Q: What does r²SCAN+rVV10 give for adsorbed NH₃ on bare W(110) (adsorbed as the whole molecule, 0.88 per square nanometre)?
A: The surface preparation energy (distortion to the adsorption geometry) is 0.12 eV, the deformation energy of the adsorbate is 0.01 eV, the interaction energy of the strained adsorbate and surface in the distortion/interaction analysis is -1.47 eV, the dispersion component of the adsorption energy from the nonlocal correlation functional is -0.18 eV, the ΔZPVE upon adsorption is 0.11 eV and the highest adsorbate harmonic frequency is 3540 1/cm.

Task: estimate the transition-state theory on rev-vdW-DF2//r²SCAN+rVV10 result for bis(cyclopentadienyl)ruthenium adsorbed on a full inhibitor layer of butylphosphonic acid (bound by BuPO3H2 + OH* → PC4H10O3* + H2O; 3.4 per nm²), less one molecule per cell, on amorphous SiO₂ film surface with an areal OH density of 4.1/nm² (surface cell area 1.45 nm², p = 10 Pa) (remark: not checked against measurements; one patch of a glass that a learned potential made; the slab has a lower form; with estimated vibrations).
Answer: log10 of the fractional coverage of physisorbed or chemisorbed intact molecules in equilibrium with the gas at 250 °C, not counting reactions -4.9

Task: estimate the PBE0-D3(BJ) result for the gas-phase reaction Zr(MeCp)2Me(OMe) + H2O → Zr(MeCp)Me(OH)(OMe) + MeCpH (remark: not checked against measurements; the barrier from the reactants' complex may be much higher).
Answer: enthalpy of activation at 298 K (one step, relative to separated reactants) 77.7 kJ mol⁻¹ and entropy change from separated reactants to the transition state of one step (298 K, 1 bar) -148 J/(mol K)

Q: What does r²SCAN give for an O atom (bonded to 2 In and 2 Zn; 3.11 Å from the defect) at interstitial H (charge -1; as a hydroxyl; nearest metals Ga at 2.4 Å, Zn at 2.6 Å, Zn at 2.6 Å, In at 2.8 Å and Ga at 2.9 Å) in amorphous In-Ga-Zn oxide (In:Ga:Zn = 2:2:1) (remark: not checked against measurements; a learned potential made the glass; it may ionize in a larger cell; metals trap two of the electrons, and in HSE06 such forms are almost never as stable as charge +1; without the cell's charged background, about 0.2 eV higher per unit of positive charge; with the core hole its sign may differ)?
A: The initial-state O 1s core-level binding energy shift relative to the O average in the defect-free film is -0.16 eV and the O 1s BE shift (initial state only, same atom, defective minus pristine) is 0.01 eV.

Task: estimate the B3LYP-D4/C-PCM with no outer waters result for the [Ru(NH₂OH)(OH)(H₂O)₄]²⁺ complex in water (octahedral, doublet, ligand bound by 1 amine N, protonated at O on N; ligand, in any protonation state: hydroxylamine).
Answer: O–H bond length for the most positively charged H 0.974 Å, ZPVE 421.4 kJ mol⁻¹ and CN of Ru 6

Task: estimate the rev-vdW-DF2 result for an ordered monolayer of the carboxylic acid C12H22O2 (R-COOH → RCOO* + H*, R = undec-10-enyl, H* on a surface anion) on Al₂O₃(0001) (α phase, clean surface) (remark: this kind of calculation missed its lab check).
Answer: molecular areal density of lowest energy per molecule (candidates 2.56, 3.41 and 5.11) 3.41 molecules/nm²

Task: estimate the DD-PBE0 result for incorporated water (one molecule, as H2O or two hydroxyls) in amorphous In-Ga-Zn-O with [In]:[Ga]:[Zn] = 5:1:3 (at a site beside a void where it rests at charge 0 as two hydroxyls, with O bonded to In at 2.11 Å, Zn at 2.12 Å, In at 2.28 Å, and O bonded to Zn at 2.13 Å, In at 2.28 Å, Zn at 2.37 Å, Zn at 2.50 Å) (remark: a learned potential made the glass; not checked against measurements, and a related check on crystals missed; one site in one model).
Answer: energy of two hydroxyls relative to the intact molecule -0.94 eV

Q: What does transition-state theory with Eckart tunneling on PW6B95-D3(BJ)//ωB97X-D3(BJ) give for the gas-phase ligand-exchange reaction AlH(CH₃)₂ + Si₂H₆ → AlH₂(CH₃) + CH₃SiH₂SiH₃ (remark: not checked against measurements)?
A: The log10(k∞/cm³ molecule⁻¹ s⁻¹) at 100 °C is -26.4, the log10(k∞/cm³ molecule⁻¹ s⁻¹) at 200 °C is -24.0, the log10(k∞/cm³ molecule⁻¹ s⁻¹) at 300 °C is -22.3 and the log10(k∞/cm³ molecule⁻¹ s⁻¹) at 400 °C is -21.2.